r2SCAN+rVV10 predicts that ZnSnSiO5 (P-1) has a calculated direct gap E_g^dir of 2.75 eV.
r2SCAN+U predicts that La2Cu2O5 (P42/m) has an E(lowest non-altermagnetic order) − E(lowest altermagnetic order) of -15.2 meV per magnetic atom.
r2SCAN+rVV10 gives RhVS4 (P-3m1) (remark: the magnetic order is undecided) a net magnetic moment μ of 0.08 μB per atom.
r2SCAN+rVV10 gives ZrSnSiO6 (Cccm) an enthalpy of formation of -2.91 eV per atom.
r²SCAN predicts that Sr2Cu3Co2N3 (Pc) has an atomic volume of 14.3 Å³ per atom.
r²SCAN gives PrZn3GaN4 (P21/m) (no spin) an atomic volume of 12.8 Å³ per atom.
PBEsol gives Ti2MnCuAl4 (P4/mmm) a calculated band gap of 0.00 eV.
r²SCAN gives the (110) facet of KTcO(AsO4) (Pna21) an ionization potential of 4.70 eV.
r²SCAN predicts that Nb6Mn6BeSi3As2 (P21/m) (remark: the magnetic order is undecided) has a net magnetic moment μ of 0.72 μB per atom.
r²SCAN predicts that the (113) surface of Sc2Co2Pd2CdIn (P4mm) has a surface energy per unit area of 1.59 J m⁻².
HSE06+TS (on r2SCAN+rVV10's structures) predicts that Zr2P4O11F6 (P21/m) (scheme: MBD-FI, parts: chains) has an interchain binding energy (HSE06+TS) of 376 meV/Å.
r2SCAN+rVV10 predicts that Fe3Sb2 (C2/m) has a ρ_calc of 7.86 g/cm^3, a formation energy ΔE_cp relative to the most competing phases of 229 meV per atom, a cohesive energy of 3.84 eV per atom and a total DOS at the Fermi energy of 0.54 per eV per atom.
r²SCAN gives K3Cu8Co2S8 (I4/mmm) an enthalpy of formation of -0.57 eV per atom.
r2SCANh gives Mg2Pd3Ti2O12 (P-1) an enthalpy of formation of -1.86 eV per atom.
r²SCAN gives Ti3Si (Pm-3n) an atomic volume of 15.6 Å³ per atom.
r²SCAN predicts that Ba2In2SnN4 (P21/m) has a max. atomic moment of 0.23 μB, a net magnetization of 0.00 T and an absolute spin polarisation at the Fermi level of 0.00 %.
r2SCAN+rVV10 gives Hg7BeSe8 (P-42m) a ρ_calc of 7.82 g/cm^3, a cohesive energy of 2.22 eV per atom and a total DOS at the Fermi energy of 0.003 per eV per atom.
r²SCAN predicts that ScRu3Au (Pbcm) has an atomic volume of 15.6 Å³ per atom.
r2SCAN+U gives ferric orthophosphate (Cmcm) a mean Li half-cell voltage on discharge to 1.5 V of 2.71 V, a Li storage capacity down to 1.5 V of 533 mAh/g, a volume expansion on discharge to 1.5 V vs. Li metal of 36 % and a maximum relative contribution of iron reduction to the capacity of 100 %.
r²SCAN gives Hf4NiB (C2/m) a ρ_calc of 12.69 g/cm^3, a formation energy ΔE_cp relative to the most competing phases of 33 meV per atom, a cohesive energy of 6.45 eV per atom and a total DOS at the Fermi energy of 0.66 per eV per atom.
r2SCAN+rVV10 predicts that Bi2Te3-type indium sesquitelluride has a ρ_calc of 6.57 g/cm^3, a cohesive energy of 2.93 eV per atom and a total DOS at the Fermi energy of 0.218 per eV per atom. In experiments on In2Te3 (F-43m), the density is 5.78 g/cm³ (300 K) and the cohesive energy is 2.72 eV per atom (heats of formation).
r2SCAN+rVV10 predicts that Tl2Cu2SiTe4 (Fmm2) (no spin) has a calculated direct gap E_g^dir of 0.37 eV.
r2SCAN+rVV10 gives AuGaHfO3 (P21/c) a ρ_calc of 10.36 g/cm^3, a formation energy ΔE_cp relative to the most competing phases of 80 meV per atom and a cohesive energy of 6.15 eV per atom.
r²SCAN predicts that Y2Si5 (Cm) has a net magnetic moment μ of 0.00 μB per atom.